Compound, Space group, Functional, Remark, Mixing energy relative to Au2TeS and Au2TeSe in the Cmc21 structure [meV per atom]
Au4Te2SeS, "Cm, monoclinic", vdW-DF3-opt1, doubtful: it includes the strain energy of another functional's geometry, 3.727